Computed values

HSE gives As substituting for Ge in MgGeP2 [I-42d] (1 in 8) (remark: doubtful: it includes the strain energy of another functional's geometry) a substitution energy E_sub of 1.64 eV.
HSE gives the (11-20) trigonal FeCo4Ni surface [P3m1, #156] (thickness t = 6.1 Å) a calculated band gap of 0.00 eV.
LDA gives Ge(Si) in tetragonal Ti2Si [I4/mcm, #140] (sublattice concentration 1/8) a DOS near EF (about ±0.4 eV) of 0.701 states/eV per atom.
HSE predicts that Sn(V) in trigonal VWTaC3 [P3m1, #156] (sublattice concentration 1/4) has a DOS near EF (about ±0.4 eV) of 0.286 states/eV per atom.
r²SCAN predicts that monoclinic Si5GeC2Sn2 [Cm, #8] has a mass per unit volume of 4.282 g cm⁻³, a mean nearest-neighbour distance of 2.094 Å, an a-axis length of 12.34 Å, a b of 3.745 Å, a cell parameter along the c axis of 9.092 Å and a β angle of the conventional unit cell of 118.9 °.
SCAN+rVV10 predicts that tetragonal BaLa2PdO5 [P4/mbm, #127] has a calculated largest gap near EF of 2.969 eV and a calculated energy of the lowest unoccupied state relative to the highest occupied state of 2.969 eV.
r²SCAN+D3(BJ) gives Ge(As) (site 1 of 3) in monoclinic In2Ga3As3Sb2 [Cm, #8] (sublattice concentration 1/9) a calculated energy of the lowest unoccupied state relative to the highest occupied state of 0.000 eV.
GGA-PBEsol predicts that Ni(Pt)^0 in tetragonal CoPtPdNi [I-4m2, #119] (32 atoms per supercell) has a DOS near EF (about ±0.4 eV) of 1.342 states/eV per atom, a spin polarization ratio near the Fermi energy of -53.12 %, a total spin moment per cell of 26.3 Bohr magnetons and a maximum atom-resolved spin moment of 1.944 Bohr magnetons.
HSE gives Mg(Al) in Ti5Al2C3 MAX phase (sublattice concentration 1/8) a DOS near EF (about ±0.4 eV) of 0.263 states/eV per atom.
GGA-PBEsol predicts that hexagonal La2Pt8NiPd [P-6m2, #187] has a V/N of 17.8 Å³/atom.
r²SCAN gives P(Te) (4-fold site) in triclinic Sc3Te4 [P-1, #2] (sublattice concentration 1/20) an a-axis length of 4.125 Å, a b of 7.222 Å, a cell parameter along the c axis of 7.923 Å, an avg. dopant–NN distance (4 neighbors) of 2.583 Å and a change in average atomic volume of -0.816 %.
HSE gives Hg substituting for Au in Au2ZnAt4 [P-42m] (1 in 8) (remark: doubtful) a calculated largest gap near EF of 0.656 eV.